Computed values

| crystal | symmetry | case | method | remark | result | lab value |
|---|---|---|---|---|---|---|
| Mo4S5Te3 | P3m1 | Se substituting for S (site 1 of 5), 1 in 20 | MACE-MPA-0+D3(BJ) (machine-learned potential) | - | substitutional energy 0.4 eV | - |
| TaNb3O10 | Cm | - | PBE | doubtful: it includes the strain energy of another functional's geometry | E_mix (ref. Ta2O5 and Nb2O5, both Cmmm) -0.565 meV atom⁻¹ | - |
| Fe3Ni2 | Immm, no. 71 | - | MEAM (force field) | doubtful: it relaxed to a cell whose proportions differ from the given one's by over 8% | bulk modulus K 173 GPa | Fe0.60Ni0.40 (alloy, Fm-3m): bulk modulus = 129 GPa (paramagnetic-state modulus) |
| TiSnS2Se2 | P2/m | sheet, 1 layer | PBE+D3(BJ) | - | cleaving energy 0.4 J/m² | - |
| chalcopyrite AlCuSe2 | - | (110) slab, thickness t = 5.9 Å | HSE03 | - | calculated band gap E_g 1.3 eV | bulk AlCuSe2 (chalcopyrite, I-42d): band gap = 2.7 eV (direct) |
| beta-N4Sn3 | - | (0001) slab, thickness t = 6.9 Å | LDA | - | electron affinity 5.9 eV | - |
| GeSi7 | R3 | neutral Si-on-Ge antisite, 32-atom cell | PBE | - | density of states within about 0.4 eV of the Fermi energy 0.117 states/eV per atom | - |
| LiPSe2 | Cc, no. 9 | - | PW91 | - | cell volume per atom 22 Å³/atom | - |
| CdCl2 | R-3m, no. 166 | 2D form, 3-layer-thick film | rev-vdW-DF2 | - | conduction-band effective mass 0.38 m₀ | - |
| Al3PAs2 | I-4m2 | neutral Al vacancy (next to 4 As), 30-atom cell, from the pure elements | SevenNet-l3i5 (machine-learned potential) | - | formation energy E_f 2.4 eV | - |
| GeNiPdSi | - | (100) surface slab, approximately 8 Å thick, indexed in the ordered unit cell, with Ta on the outermost Ge sites | PBEsol | - | density of states within about 0.2 eV of the Fermi energy 0.530 states/eV per atom | - |
| NbTa3 | Cmmm, no. 65 | (010) slab, thickness t = 7.1 Å | PBEsol | doubtful: it includes the strain energy of another functional's geometry | surface formation energy 2.5 J/m² | - |
| AlAs3In2 | I-4m2, no. 119 | (100) slab, thickness t = 6.4 Å | MACE-MPA-0 (machine-learned potential) | - | surface formation energy 0.5 J/m² | - |
| C4GeSi4Sn | P3m1, no. 156 | point defect B_C (site 1 of 4), site fraction 1/12 | PET-OMat-S (machine-learned potential) | - | substitutional energy 0.2 eV | - |
| Cd3Se2Te | P3m1, no. 156 | point defect V_Cd⁰ (site 6 of 6), 36 atoms/cell | PBEsol | - | mean outward displacement of first-shell atoms from the defect site -0.149 angstrom; greatest distance moved by any host atom 0.321 angstrom | - |
| NiAs-type CuSn | - | - | PBE | - | density of states within about 0.2 eV of the Fermi energy 0.329 states/eV per atom; average band velocity magnitude at E_F 11.57 10⁵ m/s | - |
| AgScS2 | R3m | Sb substituting for S (6-fold site), 1 in 14 | AM05 | doubtful: the moment doesn't fit the electron count, so bands are partly filled on this k-mesh | total spin moment m_s of the cell 0.844 Bohr magnetons; largest on-site spin moment 0.275 Bohr magnetons | - |
| C2NbTi | P4/mmm, no. 123 | (110) slab, thickness t = 11.0 Å | PET-OMAD-S (machine-learned potential) | - | surface formation energy 1.7 J/m² | - |
| TlAlPAs | P3m1 | (11-20) surface, 6.2 Å film | PET-OMat-S+D3(BJ) (machine-learned potential) | - | surface formation energy 0.6 J/m² | - |
| Nb2WMo2 | C2/m | - | PBE | - | density of states within about 0.2 eV of the Fermi energy 0.544 states/eV per atom | - |
| As2CdSrZn | P3m1, no. 156 | - | r2SCAN0 | - | calculated width of the largest electronic gap close to E_F 1.935 eV; calculated ε(lowest unoccupied) − ε(highest occupied) 1.935 eV | - |
| MgO2Pb | P4mm, no. 99 | - | PBE+D3(BJ) | - | unit cell dimension a 3.998 angstrom; lattice constant c 4.198 angstrom | - |
| S5SeSn4Te2 | Cm, no. 8 | - | SevenNet-l3i5 (machine-learned potential) | - | E_form -0.3 eV/atom | - |
| Ti2MoAl | Fm-3m | (110) surface, 6.7 Å film | PBEsol | - | calculated band gap E_g 0.0 eV | - |
| ClNZr | R-3m, no. 166 | - | LDA | - | directional harmonic mean hole mass ⟨1/m_h*⟩⁻¹ 0.893 m₀ | - |
| CrLi2O4 | Cmcm, no. 63 | point defect V_O⁰ (2-fold site), 28 atoms/cell | PBEsol+U | - | total spin moment m_s of the cell 2 Bohr magnetons; largest on-site spin moment 1.625 Bohr magnetons | - |
| Fe2Ni2AsP | R-3m | - | PBEsol | - | E_form -0.3 eV/atom | - |
| rock-salt KCl | Fm-3m | (001) surface, 18.7 Å film | PBE0@PBE | - | calculated band gap E_g 7.1 eV | bulk KCl (rocksalt, Fm-3m): band gap = 8.4 eV |
| GaIn3Se2Te2 | Cm, no. 8 | 2D form, 2-layer-thick film | GLLB-SC | - | calculated band gap E_g 1.5 eV | - |
| WMo2 | P-3m1 | (11-20) surface, 4.5 Å film | PBE | doubtful | density of states within about 0.2 eV of the Fermi energy 1.055 states/eV per atom | - |
| GeMnNi | P6_3/mmc, no. 194 | -2% biaxial strain in the (0001) plane, indexed on the ordered cell | PBE | - | density of states within about 0.4 eV of the Fermi energy 0.663 states/eV per atom; DOS spin polarization near E_F -15.86 %; largest on-site spin moment 2.726 Bohr magnetons | - |
| PtS2 | - | 2D form | rSCAN | - | ionization potential 6.7 eV | - |